crystal & space group & system & theory & remark & net spin magnetic moment per cell [μ_B] & maximum site-projected spin moment [μ_B] \\
\hline
Al$_{2}$B$_{5}$N$_{7}$ & C2, monoclinic & Pb-on-Al substitution (Pb$_{Al}$), on 1 of 6 sublattice sites & r²SCAN+rVV10 & - & 1 & 0.171 \\
Cr$_{4}$BiSe$_{8}$ & R$\bar{3}$m, rhombohedral & neutral vacancy on the Cr sublattice (V$_{Cr}$) (site 1 of 2), cell size N$_{atoms}$ = 26 & HSE12s & - & 16.95 & 3.223 \\
P2WO8 & - & Si substituting for P in a sheet, 1 in 6 & r2SCAN meta-GGA & - & 1 & 0.627 \\
geikielite (MgTiO3) & R-3 & Cu substituting for Ti, 7.14% Cu & AK13 & - & 0.997 & 0.445 \\
MgHfNi2Bi2 & Fdd2 & neutral Hf interstitial, 24-atom cell & r²SCAN+rVV10 & doubtful: the moment doesn't fit the electron count, so bands are partly filled on this k-mesh & 1.857 & 0.549 \\
rinneite (K$_{3}$NaFeCl$_{6}$) & - & Cs-on-K substitution (Cs$_{K}$), on 1 of 12 sublattice sites & sX-LDA & - & 16 & 3.809 \\
Fe$_{2}$P$_{2}$O$_{7}$ & C2/m, monoclinic & Ge-on-P substitution (Ge$_{P}$), on 1 of 6 sublattice sites & r²SCAN+rVV10 & - & 25 & 3.695 \\
CdAs$_{2}$ & I4$_{1}$22, tetragonal & Bi-on-Cd substitution (Bi$_{Cd}$), on 1 of 8 sublattice sites & HSE06 hybrid DFT & doubtful & 0.250 & 0.070 \\
Cr2ZnC & P63/mmc & neutral C vacancy, 32-atom cell & DFT (PBEsol) & doubtful & 2.295 & 0.343 \\
2H-barium nickelate & P6$_{3}$/mmc & Nb$_\text{Ni}$ center, 1-in-6 replacement & r2SCAN meta-GGA & - & 1 & 0.467 \\
Rb$_{5}$NaO$_{2}$Te & P4/mmm, tetragonal & neutral vacancy on the Na sublattice (V$_{Na}$), cell size N$_{atoms}$ = 36 & EV93 & - & 1.005 & 0.265 \\
Mg$_{2}$SiO$_{4}$ & P$\bar{3}$m1, trigonal & Au-on-Si substitution (Au$_{Si}$), on 1 of 6 sublattice sites & DFT (PBEsol) & - & 1 & 0.496 \\